Calculated properties

Task: estimate the DFT (LDA) result for ScBi2FeO6 (space group R3) (remark: not the ground state).
Answer: maximum local spin moment 4.079 μB

Q: What does WC give for LaBi₂FeO₆ (space group R3, #146)?
A: The maximum local spin moment is 3.952 μB.